First-principles data

Calculations on Mg on Zr's site next to Ta on Zr's site in monoclinic ZrO2 (P21/c) (charge -2, spin 1/2, about C1 symmetry, nucleus: Zr with 7 O at 2.07 to 2.26 Å, 3.47 Å from the atom with the most spin) with DFT-HSE06 (remark: hardly checked against measurements for such a metal; the isotropic part lacks core polarization) yield an axial ⁹¹Zr hyperfine coupling b (A∥ = a + 2b) of -0.56 MHz. With PBEsol on HSE06 geometries, we obtain for the V_Si defect in zircon-type ZrSiO₄ (charge 0, spin 1, about C1 symmetry, nucleus: Zr with 8 O at 1.97 to 2.37 Å, 4.27 Å from the atom with the most spin) (remark: a lower, rearranged state exists; the state is in doubt; the isotropic part lacks core polarization) an axial ⁹¹Zr hyperfine coupling b (A∥ = a + 2b) of -0.91 MHz. Calculations on the N_O–Y_Hf pair in HfZrO₄ (Pc) (polar orthorhombic phase, Hf and Zr in alternate (001) planes, charge +3, spin 1/2, on the O site with 2 Hf and 1 Zr at a mean 2.11 Å, about C1 symmetry, nucleus: Zr with 6 O at 1.99 to 2.24 Å and 1 N at 2.26 Å, 2.26 Å from the atom with the most spin) with DFT-HSE06 (remark: the isotropic part lacks core polarization) yield an axial ⁹¹Zr hyperfine coupling b (A∥ = a + 2b) of -5.61 MHz. Calculations on Mg on Al's site next to Zr on Al's site in wurtzite AlN (P63mc) (charge +1, spin 1/2, about Cs symmetry, nucleus: Zr with 5 N at 2.03 to 2.91 Å, part of the defect, 5.03 Å from the atom with the most spin) with PBEsol on HSE06 geometries (remark: rough, as it's sensitive to the k-mesh; the isotropic part lacks core polarization) yield an axial ⁹¹Zr hyperfine coupling b (A∥ = a + 2b) of -0.86 MHz. With DFT-HSE06, we obtain for C on O's site next to Zr on Hf's site in HfO2 (Pca21) (charge -1, spin 1/2, on the O site with 4 Hf at a mean 2.18 Å, about C1 symmetry, nucleus: Zr with 6 O at 2.05 to 2.29 Å and 1 C at 2.19 Å, part of the defect, 2.19 Å from the atom with the most spin) (remark: this charge is never the stable one; the electron may be partly the host's own; the isotropic part lacks core polarization) an axial ⁹¹Zr hyperfine coupling b (A∥ = a + 2b) of -8.76 MHz.